DFT results

* gaseous MnO(OH)2, name: dihydroxooxomanganese: CCSD(T)//ωB97X-D3(BJ) (remark: not checked against measurements; a large triples correction; spin-contaminated; a ground state's spin is unsure) ionization energy (adiabatic) 9.72 eV
* gaseous GaH2(NH2), name: amidodihydridogallium: CCSD(T)//ωB97X-D3(BJ) (remark: not checked against measurements) ionization energy (adiabatic) 9.24 eV
* gaseous WF3, name: tungsten trifluoride: ωB97M-V//ωB97X-D3(BJ) (remark: not checked against measurements; includes a large, rough spin-orbit shift; a ground state's spin is unsure; spin-contaminated) ionization energy (adiabatic) 8.37 eV
* gaseous WCl4(NCMe), name: (acetonitrile)tetrachlorotungsten: ωB97M-V//ωB97X-D3(BJ) (remark: not checked against measurements) ionization energy (adiabatic) 7.49 eV